RbTlO2 (space group R-3m) by GGA-PBEsol → ρ_calc 8.051 g/cm^3, average nearest-neighbour interatomic distance 2.454 angstrom, cell parameter a 3.480 angstrom, c-axis length 18.98 angstrom, mean bond length between the Rb site and its 6 nearest neighbours 2.824 angstrom [experiment: a = 3.46, c = 19.1 Å (α-NaFeO2 type)]
TaSi3C2Ge2 (space group P3m1) by GGA-PBE → ρ_calc 5.958 g/cm^3, average nearest-neighbour interatomic distance 2.146 angstrom, cell parameter a 3.023 angstrom, c-axis length 15.31 angstrom, Ta-site bond distance averaged over the first neighbor shell 2.108 angstrom
LiCuO (space group Cmcm) by GGA-PBEsol → ρ_calc 3.877 g/cm^3, average nearest-neighbour interatomic distance 1.833 angstrom, cell parameter a 3.364 angstrom, b-axis lattice constant 9.146 angstrom, c-axis length 4.817 angstrom, mean bond length between the Li site and its 4 nearest neighbours 2.239 angstrom
Ba₃ZrSn₂O₉ (space group P3̄m1) by GGA-PBEsol → ρ_calc 6.842 g/cm^3, average nearest-neighbour interatomic distance 2.241 angstrom, cell parameter a 5.871 angstrom, c-axis length 7.192 angstrom, mean bond length between the Sn site and its 6 nearest neighbours 2.072 angstrom